First-principles data

MgNaAgSnS4 (I-4, #82) by PBEsol (remark: doubtful: the cell and its end members may not have kept one structure) -> energy of mixing from MgAg2SnS4 and MgNa2SnS4 in the I-4 structure 19.72 meV/atom